Relaxed structures from a DFT study of Mg on Ga's site next to a vacancy of As in GaAs (F-43m)

They can include metastable forms and reference structures, such as a clean host or a free molecule. Learned potentials proposed many of the starting structures, and made any amorphous part.

A periodic cell (As127Ga127Mg, charge -1, net moment 1 μB), relaxed in HSEsol:
255
Lattice="-11.2598 11.2598 11.2598 11.2598 -11.2598 11.2598 11.2598 11.2598 -11.2598" pbc="T T T"
Ga 11.289 8.485 -8.454
As 9.826 9.992 -7.194
As 12.659 7.044 -7.033
Ga 8.458 8.536 -5.725
Ga 5.639 5.645 -5.639
Ga 11.261 5.638 -5.632
As 9.846 7.092 -4.278
As 12.664 4.224 -4.221
As 18.304 4.205 -4.203
As 15.485 7.032 -4.216
As 7.048 9.868 -4.245
Ga 8.451 5.665 -2.852
Ga 5.638 2.822 -2.824
Ga 11.255 2.817 -2.818
Ga 16.898 2.805 -2.793
Ga 2.821 5.628 -2.817
Ga 14.076 5.627 -2.811
Ga 5.639 8.455 -2.832
Ga 11.262 8.454 -2.833
Ga 8.451 11.273 -2.829
Ga 5.63 14.08 -2.824
Ga 2.801 16.913 -2.799
As 12.659 1.408 -1.408
As 4.253 4.241 -1.416
As 9.847 4.242 -1.427
As 15.479 4.213 -1.4
As 1.398 7.011 -1.4
As 12.664 7.041 -1.415
As 7.051 7.055 -1.42
As 4.222 9.848 -1.414
As 9.857 9.861 -1.417
As 1.414 12.668 -1.412
As 7.035 12.668 -1.414
As 4.221 15.489 -1.412
As 1.4 18.328 -1.391
As 1.367 1.417 -1.336
Ga 5.624 0.008 0.008
Ga 2.829 2.827 -0.039
Ga 8.445 2.823 -0.011
Ga 14.067 2.809 0.008
Ga -0.002 5.577 0.011
Ga 5.649 5.643 -0.009
Ga 11.256 5.636 -0.005
Ga 16.915 5.589 0.006
Ga 2.812 8.43 -0.005
Ga 14.084 8.433 0
Ga 8.453 8.457 -0.005
Ga 0.005 11.258 -0.001
Ga 5.628 11.259 -0.004
Ga 2.816 14.082 -0.001
Ga 8.441 14.074 -0.001
Ga -0.004 16.913 0.009
Ga 19.733 2.513 0.251
Mg -0.305 0.39 0.39
As 12.659 -1.409 1.408
As 1.367 -1.336 1.418
As 4.214 1.408 1.409
As 9.848 1.408 1.408
As 15.48 1.405 1.405
As 1.434 4.207 1.408
As 7.043 4.225 1.405
As 12.659 4.227 1.408
As 18.326 4.164 1.426
As -1.404 7.015 1.409
As 4.233 7.038 1.404
As 9.853 7.044 1.407
As 15.496 7.015 1.409
As 1.408 9.846 1.404
As 7.042 9.859 1.406
As -1.404 12.667 1.409
As 4.222 12.669 1.406
As 1.409 15.491 1.406
Ga 19.734 0.252 2.513
Ga -0.025 2.656 2.656
Ga 5.638 -2.824 2.822
Ga 11.255 -2.818 2.817
Ga 16.898 -2.793 2.806
Ga 2.83 -0.04 2.827
Ga 8.445 -0.011 2.823
Ga 14.067 0.007 2.809
Ga 5.63 2.804 2.805
Ga 11.253 2.82 2.82
Ga 16.862 2.833 2.833
Ga -2.8 5.596 2.824
Ga 2.824 5.623 2.813
Ga 8.447 5.632 2.814
Ga 14.06 5.64 2.821
Ga -0.003 8.433 2.808
Ga 5.635 8.448 2.813
Ga 11.256 8.453 2.821
Ga 2.813 11.258 2.81
Ga 8.447 11.264 2.821
Ga 0.005 14.081 2.813
Ga 5.63 14.076 2.819
Ga 2.815 16.904 2.817
As -1.362 4.147 4.147
As 12.664 -4.221 4.225
As 18.304 -4.203 4.206
As 4.253 -1.416 4.241
As 9.847 -1.428 4.242
As 15.479 -1.401 4.213
As 1.435 1.407 4.207
As 7.043 1.405 4.225
As 12.659 1.408 4.227
As 18.326 1.426 4.164
As 4.235 4.22 4.22
As 9.854 4.234 4.234
As 15.457 4.234 4.234
As -4.218 7.02 4.218
As 1.409 7.029 4.214
As 7.042 7.039 4.222
As 12.661 7.051 4.234
As -1.412 9.845 4.216
As 4.218 9.851 4.218
As 9.853 9.86 4.232
As -4.228 12.666 4.226
As 1.409 12.668 4.222
As 7.037 12.67 4.228
As -1.406 15.491 4.215
As 4.223 15.486 4.227
Ga 5.639 -5.639 5.645
Ga 11.261 -5.632 5.638
Ga 2.821 -2.817 5.628
Ga 14.076 -2.811 5.627
Ga -0.002 0.011 5.577
Ga 5.649 -0.009 5.643
Ga 11.256 -0.006 5.636
Ga 16.915 0.006 5.589
Ga -2.8 2.824 5.597
Ga 2.824 2.813 5.623
Ga 8.447 2.814 5.632
Ga 14.06 2.821 5.64
Ga 0.002 5.588 5.588
Ga 5.635 5.627 5.627
Ga 16.882 5.634 5.635
Ga -2.819 8.436 5.627
Ga 2.81 8.439 5.624
Ga 8.445 8.445 5.637
Ga -5.641 11.263 5.642
Ga -0.007 11.258 5.621
Ga 5.623 11.258 5.627
Ga -2.811 14.081 5.619
Ga 2.817 14.076 5.634
Ga 8.451 -2.852 5.666
Ga 11.252 5.652 5.652
Ga 8.457 14.057 5.65
As 12.659 -7.033 7.045
As 15.485 -4.217 7.032
As 1.398 -1.4 7.012
As 12.664 -1.415 7.042
As -1.404 1.408 7.015
As 4.233 1.403 7.039
As 9.853 1.407 7.044
As 15.496 1.408 7.015
As -4.218 4.217 7.02
As 1.409 4.214 7.029
As 7.042 4.222 7.04
As -7.042 7.044 7.044
As -1.404 7.011 7.011
As 4.217 7.03 7.03
As -4.226 9.847 7.037
As 1.397 9.847 7.027
As 7.023 9.849 7.028
As -1.41 12.668 7.032
As 4.223 12.664 7.046
As -4.215 15.492 7.024
As 9.846 -4.279 7.092
As 7.051 -1.42 7.055
As 12.661 4.234 7.051
As 9.858 7.07 7.07
As -7.05 12.665 7.059
As 9.852 12.663 7.071
Ga 2.812 -0.005 8.431
Ga 14.084 0 8.433
Ga -0.003 2.808 8.433
Ga 5.635 2.813 8.448
Ga -2.819 5.627 8.436
Ga 2.81 5.624 8.439
Ga 8.445 5.637 8.445
Ga -0.007 8.429 8.429
Ga 5.623 8.437 8.437
Ga -2.817 11.258 8.441
Ga 2.798 11.257 8.436
Ga 11.289 -8.454 8.485
Ga 8.458 -5.725 8.536
Ga 5.639 -2.832 8.455
Ga 11.262 -2.834 8.454
Ga 8.453 -0.005 8.457
Ga 11.256 2.821 8.453
Ga -5.643 8.457 8.457
Ga 11.224 8.515 8.516
Ga 8.445 11.21 8.462
Ga -8.488 11.296 8.504
As 4.222 -1.414 9.848
As 1.408 1.404 9.846
As -1.412 4.216 9.845
As -4.226 7.037 9.848
As 1.397 7.027 9.847
As 7.023 7.028 9.849
As -1.409 9.843 9.843
As 4.19 9.834 9.834
As -4.221 12.668 9.849
As 7.048 -4.245 9.869
As 9.857 -1.418 9.861
As 7.042 1.406 9.859
As 4.218 4.217 9.851
As 9.853 4.232 9.861
As -7.049 9.864 9.864
As 9.862 9.942 9.943
As 7.035 12.63 9.865
As 9.826 -7.194 9.992
Ga 8.445 8.462 11.21
Ga 5.598 11.233 11.233
Ga 8.451 -2.829 11.273
Ga 0.005 -0.002 11.258
Ga 5.628 -0.004 11.26
Ga 2.813 2.81 11.258
Ga 8.447 2.82 11.264
Ga -5.641 5.642 11.264
Ga -0.007 5.621 11.258
Ga 5.623 5.627 11.258
Ga -2.817 8.441 11.259
Ga 2.798 8.436 11.257
Ga -8.488 8.504 11.296
Ga -0.007 11.256 11.256
As 7.035 9.865 12.63
As 1.414 -1.413 12.668
As 7.035 -1.414 12.668
As -1.404 1.408 12.667
As 4.222 1.406 12.669
As -4.228 4.226 12.666
As 1.409 4.222 12.668
As 7.037 4.227 12.67
As -1.41 7.031 12.668
As 4.223 7.045 12.665
As -7.05 7.059 12.665
As 9.852 7.071 12.663
As -4.221 9.849 12.668
Ga 5.63 -2.825 14.08
Ga 2.816 -0.001 14.082
Ga 8.441 -0.001 14.074
Ga 0.005 2.813 14.082
Ga 5.63 2.818 14.077
Ga -2.811 5.619 14.081
Ga 2.817 5.634 14.076
Ga 8.457 5.65 14.057
As 4.221 -1.413 15.49
As 1.409 1.406 15.492
As -1.406 4.214 15.491
As 4.223 4.227 15.487
As -4.215 7.024 15.492
Ga 2.801 -2.799 16.913
Ga -0.004 0.009 16.913
Ga 2.815 2.817 16.905
As 1.4 -1.391 18.328

A periodic cell (As127Ga127Mg, charge -2), relaxed in HSEsol:
255
Lattice="-11.2598 11.2598 11.2598 11.2598 -11.2598 11.2598 11.2598 11.2598 -11.2598" pbc="T T T"
Ga 11.244 8.48 -8.442
As 7.05 7.055 -7.041
As 12.65 7.054 -7.038
As 9.855 9.901 -7.037
As 7.272 12.892 -6.976
Ga 5.774 11.403 -5.658
Ga 5.647 5.641 -5.639
Ga 11.248 5.638 -5.634
Ga 8.465 8.477 -5.641
As 7.04 4.222 -4.224
As 9.847 7.048 -4.221
As 15.473 7.042 -4.234
As 4.242 7.054 -4.238
As 7.057 9.885 -4.23
As 4.256 12.69 -4.234
Ga 5.624 2.818 -2.815
Ga 8.441 5.636 -2.814
Ga 14.062 5.627 -2.831
Ga 11.262 8.448 -2.807
Ga 5.642 8.469 -2.829
Ga 2.84 11.275 -2.83
Ga 8.459 11.276 -2.805
Ga 5.67 14.088 -2.829
Ga 2.833 16.897 -2.818
As 4.209 4.223 -1.414
As 9.85 4.221 -1.408
As 15.47 4.219 -1.439
As 7.028 7.044 -1.407
As 12.67 7.035 -1.405
As 4.227 9.859 -1.41
As 9.855 9.853 -1.393
As 1.415 12.66 -1.407
As 7.044 12.674 -1.395
As 4.24 15.484 -1.41
As 1.415 18.306 -1.41
Ga 5.599 0.021 0.015
Ga 8.434 2.814 -0.003
Ga 14.099 2.809 0.001
Ga 19.665 2.786 -0.023
Ga 2.76 2.859 0.018
Ga 5.604 5.635 0.001
Ga 11.265 5.624 0.001
Ga 16.893 5.614 -0.029
Ga 0.029 5.669 -0.023
Ga 2.811 8.442 -0.009
Ga 8.441 8.442 0.005
Ga 0.005 11.235 0.001
Ga 11.265 11.242 0.032
Ga 5.63 11.264 0.002
Ga 2.821 14.074 -0.004
Ga 5.611 16.899 0.028
As 1.383 -1.366 1.41
As 7.019 -1.384 1.421
As 12.68 -1.395 1.416
As 18.3 -1.382 1.422
As 4.18 1.432 1.41
As 9.851 1.408 1.403
As 15.526 1.428 1.424
As 1.346 4.237 1.406
As 7.021 4.222 1.402
As 12.68 4.22 1.403
As 4.196 7.034 1.422
As 9.852 7.031 1.41
As 1.387 9.808 1.424
As 7.028 9.848 1.415
As 12.677 9.833 1.426
As -1.405 12.654 1.403
As 4.21 12.654 1.416
As 9.85 12.664 1.422
As 1.406 15.483 1.403
As 7.029 15.482 1.422
As 4.198 18.315 1.421
Ga 5.594 -2.779 2.827
Ga 11.269 -2.803 2.82
Ga 16.898 -2.792 2.812
Ga 8.435 0.018 2.823
Ga 14.108 0.02 2.811
Ga 19.714 0.078 2.798
Ga 5.594 2.83 2.818
Ga 11.266 2.818 2.808
Ga 16.992 2.846 2.808
Ga 2.736 5.62 2.798
Ga 8.434 5.625 2.809
Ga 14.102 5.618 2.815
Ga -0.032 8.342 2.808
Ga 5.607 8.436 2.812
Ga 11.265 8.427 2.827
Ga -2.804 11.231 2.815
Ga 2.795 11.226 2.811
Ga 8.437 11.252 2.821
Ga -0.003 14.067 2.808
Ga 5.617 14.065 2.82
Ga -2.81 16.9 2.809
Ga 2.797 16.899 2.823
Ga 2.711 0.104 2.853
Ga -2.461 5.275 2.853
Mg -0.454 3.268 3.017
As -4.07 6.884 4.127
As 7.017 -4.203 4.219
As 12.696 -4.192 4.229
As 4.169 -1.355 4.211
As 9.853 -1.394 4.221
As 15.564 -1.325 4.233
As 7.02 1.424 4.222
As 12.686 1.424 4.215
As 1.268 1.546 4.2
As 4.174 4.22 4.223
As 9.852 4.225 4.216
As 15.525 4.225 4.216
As 7.019 7.024 4.218
As 12.683 7.024 4.226
As -1.41 9.809 4.216
As 4.14 9.77 4.233
As 9.85 9.841 4.224
As 1.39 12.648 4.215
As 7.006 12.638 4.229
As -4.209 12.651 4.226
As -1.41 15.482 4.216
As 4.208 15.481 4.221
As 1.182 6.802 4.283
Ga 11.274 -5.616 5.626
Ga 2.807 -2.799 5.628
Ga 8.443 -2.808 5.625
Ga 14.129 -2.76 5.616
Ga 0.042 0.04 5.634
Ga 5.613 0.007 5.628
Ga 11.27 0.022 5.616
Ga 2.775 2.773 5.634
Ga 8.436 2.826 5.626
Ga 14.104 2.836 5.619
Ga 5.597 5.61 5.618
Ga 11.265 5.625 5.632
Ga -5.562 5.651 5.598
Ga 2.671 8.3 5.601
Ga -2.836 8.376 5.598
Ga 8.433 8.427 5.621
Ga -5.623 11.238 5.631
Ga -0.022 11.23 5.619
Ga 5.574 11.205 5.616
Ga 11.262 11.252 5.629
Ga -2.811 14.069 5.632
Ga 2.793 14.064 5.616
Ga 8.431 14.06 5.626
Ga 5.622 16.891 5.626
Ga -2.367 3.209 5.709
Ga -0.395 5.181 5.709
As 9.853 -4.217 7.026
As 1.406 -1.407 7.049
As 7.032 -1.399 7.026
As 12.685 -1.38 7.016
As 4.221 1.408 7.049
As 9.855 1.423 7.025
As 7.026 4.227 7.039
As 12.68 4.223 7.04
As -4.173 4.252 7.039
As -7.007 7.027 7.026
As -1.437 6.988 7.039
As 4.19 7.017 7.03
As 9.852 7.034 7.036
As -4.213 9.821 7.026
As 1.385 9.818 7.026
As 7.02 9.833 7.022
As 4.195 12.649 7.016
As -7.032 12.658 7.033
As -1.408 12.654 7.04
As 9.851 12.662 7.029
As 1.391 15.479 7.025
As 7.031 15.481 7.026
As -1.368 1.41 7.078
As 1.404 4.183 7.078
Ga 11.247 -8.432 8.446
Ga 8.454 -5.639 8.442
Ga 14.086 -5.616 8.425
Ga 5.632 -2.818 8.433
Ga 11.272 -2.794 8.414
Ga 8.447 0.012 8.428
Ga 11.267 2.815 8.446
Ga 8.438 5.633 8.446
Ga -0.014 8.404 8.431
Ga 5.605 8.433 8.431
Ga 11.256 8.45 8.445
Ga -2.822 11.241 8.442
Ga 2.799 11.234 8.43
Ga 8.431 11.248 8.425
Ga -0.001 14.067 8.446
Ga 5.608 14.062 8.414
Ga 2.823 -0.008 8.457
Ga 0.045 2.77 8.505
Ga 5.626 2.812 8.452
Ga 2.798 5.615 8.454
Ga -2.851 5.665 8.499
Ga -5.636 8.45 8.453
As 12.655 -9.841 9.849
As 7.035 -4.221 9.827
As 12.678 -4.198 9.805
As 9.855 -1.395 9.821
As 4.215 9.847 9.85
As 9.851 9.865 9.846
As 7.012 12.656 9.805
As 9.849 -7.034 9.855
As 4.231 -1.417 9.857
As 1.437 1.378 9.913
As 7.04 1.405 9.855
As -1.406 4.22 9.86
As 4.221 4.219 9.867
As 9.853 4.225 9.851
As 1.401 7.03 9.865
As 7.03 7.046 9.853
As -4.248 7.062 9.903
As -1.41 9.834 9.85
As -7.048 9.862 9.855
As -4.231 12.66 9.85
As 1.414 12.659 9.853
Ga 8.46 -2.819 11.231
Ga 11.215 -11.206 11.278
Ga 2.828 -2.826 11.269
Ga 5.641 -0.014 11.269
Ga -2.809 2.824 11.272
Ga 2.833 2.81 11.292
Ga 8.45 2.809 11.26
Ga -0.01 5.624 11.272
Ga 5.632 5.633 11.265
Ga 11.26 5.64 11.257
Ga 2.81 8.444 11.262
Ga -8.466 8.475 11.275
Ga -2.825 8.464 11.288
Ga 8.439 8.47 11.261
Ga 0 11.253 11.255
Ga 5.632 11.263 11.251
As 7.057 -6.999 12.618
As 9.814 -4.242 12.618
As 9.837 -9.792 12.666
As 4.242 -4.236 12.659
As 7.051 -1.427 12.659
As 4.242 1.397 12.686
As 1.41 4.224 12.682
As 7.044 4.222 12.669
As -1.408 7.046 12.682
As 4.226 7.046 12.675
As 9.853 7.053 12.662
Ga 5.721 -2.906 14.084
Ga 2.847 -0.032 14.088
Ga 0.006 2.808 14.085
Ga 5.647 2.809 14.087
Ga -2.825 5.639 14.084
Ga 2.822 5.637 14.081
As 4.273 -1.459 15.469
As 1.424 1.39 15.482
As -1.409 4.223 15.486
As 4.233 4.224 15.484
Ga 2.836 -2.823 16.89
Ga 2.822 2.812 16.889
As 1.416 -1.414 18.293
As 1.412 4.223 18.288
Ga 2.802 0.012 19.71
